Simulation summary

- SrPbTi2O6 (P4/mmm), at 12 GPa: HSE calculated band-gap energy 3.19 eV; vs experiment: Pb0.5Sr0.5TiO3 (alloy): optical gap = 3.55 eV (film)
- ZnCuTe2 (P4/mmm): TPSS calculated band-gap energy 0.00 eV